{"formula": "FeNiI2Br2", "case": "2D sheet", "xc": "HSE06", "net magnetic moment μ [Bohr magnetons per atom]": 1.00}
{"formula": "MnBi2Te4", "sg": "R-3m", "xc": "AM05", "remark": "not the ground state", "net magnetic moment μ [Bohr magnetons per atom]": 0.71}
{"formula": "NiSi2", "case": "(111) film, about 9 Å thick, with V for the outermost Si", "xc": "PBE", "net magnetic moment μ [Bohr magnetons per atom]": 0.29}
{"formula": "RbNiCl3", "sg": "P63/mmc", "xc": "LDA", "net magnetic moment μ [Bohr magnetons per atom]": 0.40}
{"formula": "FeNi3ZnAl3", "sg": "P4mm", "case": "(110) surface plane, 6.2 Å film", "xc": "PBE", "net magnetic moment μ [Bohr magnetons per atom]": 0.21}
{"formula": "Fe4Ni3", "sg": "C2/m", "xc": "RPBE", "net magnetic moment μ [Bohr magnetons per atom]": 1.78}
{"formula": "L12 Fe3Ga", "xc": "PBE", "net magnetic moment μ [Bohr magnetons per atom]": 1.75}
{"formula": "ZrCrRu2", "sg": "P4/mmm", "xc": "PBEsol", "net magnetic moment μ [Bohr magnetons per atom]": 0.55}
{"formula": "Bi2TiAlO6", "sg": "I4mm", "xc": "PBE", "net magnetic moment μ [Bohr magnetons per atom]": 0.06}
{"formula": "Cs2MnHgF6", "sg": "Fm-3m", "xc": "PBEsol+U", "net magnetic moment μ [Bohr magnetons per atom]": 0.30}
{"formula": "LiFe6Ge4", "sg": "R-3m", "xc": "PBE", "net magnetic moment μ [Bohr magnetons per atom]": 1.03}
{"formula": "dhcp cobalt", "case": "(0001) surface plane, 13.9 Å film", "xc": "r2SCAN", "net magnetic moment μ [Bohr magnetons per atom]": 1.78}
{"formula": "Co3Si2", "sg": "P-6m2", "case": "(11-20) surface, 7.5 Å film", "xc": "r²SCAN+rVV10", "net magnetic moment μ [Bohr magnetons per atom]": 0.57}
{"formula": "MnFe2", "sg": "Fmmm", "case": "(001) surface plane, 18.1 Å film", "xc": "r2SCAN", "remark": "doubtful", "net magnetic moment μ [Bohr magnetons per atom]": 2.10}
{"formula": "Ta2MoCo", "sg": "Fm-3m", "xc": "PBE", "net magnetic moment μ [Bohr magnetons per atom]": 0.24}
{"formula": "MnCoSi", "sg": "Pnma", "case": "(010) surface, 3.5 Å film", "xc": "LDA", "net magnetic moment μ [Bohr magnetons per atom]": 1.30}